Calculated properties

1. stannite-type copper cadmium tin selenide, +1.5% uniaxial strain along [001]: r2SCAN (remark: without LO-TO splitting) maximum zone-center phonon frequency (no LO-TO splitting) 227 cm-1
2. CdZn2S3 [I-4m2], +2.25% biaxial strain in the (001) plane: AM05+U average electron effective mass 0.16 m₀
3. Sc₃GaInN₅ [Imm2, No. 44]: HSE06 (remark: doubtful: the cell and its end members may not have kept one structure) alloy formation enthalpy from the Immm parent compounds Sc₄InN₅ and Ga₄InN₅ 26.01 meV/atom
4. LaGe₂TaO₈ [I-4m2, No. 119]: PET-OMat-S (machine-learned potential) C44 50.83 GPa, Poisson's ratio (Voigt–Reuss–Hill average) 0.337, polycrystalline longitudinal elastic wave velocity v_l 6.304 km/s, isotropic aggregate V_S 3.125 km/s, Debye characteristic temperature from elastic data 444.3 K
5. IrC [P6₃/mmc, No. 194], on the lattice of IrB: r2SCAN average DOS within approximately ±0.2 eV of the Fermi level 0.732 states/eV per atom
6. Nb₄B₂SnSe [P-6m2, No. 187]: PBEsol+DMFT maximum dynamically screened moment of a d shell in the paramagnetic state 0.070 μB, maximum short-time (τ = 0) d-shell moment 1.708 μB, quasiparticle mass renormalisation 1.077
7. MgZn₃S₂Se₂ [R3m, No. 160]: M06-HF calculated min. direct gap 7.742 eV
8. Ba₆SnS₈ [Fm-3m, No. 225]: PBEsol hole eff. mass (directional harmonic avg.) 0.778 m₀, G_Hill 22.72 GPa, Hill-averaged Young's modulus 57.99 GPa, C11 90.11 GPa, C12 19.78 GPa
9. Ge₃Sn₆C [R3m, No. 160]: r2SCAN (remark: without LO-TO splitting) maximum zone-center phonon frequency (no LO-TO splitting) 532 cm-1
10. BaSrS2O8 [R-3], at 5 GPa: PET-MAD-S 1.6+D3(BJ) (machine-learned potential) (remark: without LO-TO splitting) maximum zone-center phonon frequency (no LO-TO splitting) 1168 cm-1
11. hexagonal delafossite ScCuO₂, at 5 GPa: PBEsol (remark: without LO-TO splitting) maximum zone-center phonon frequency (no LO-TO splitting) 769 cm-1
12. Nb₂Ga [I4/mmm, No. 139]: r2SCAN frequency of the lowest Γ-point optical mode (negative values denote imaginary frequencies) 180.2 cm-1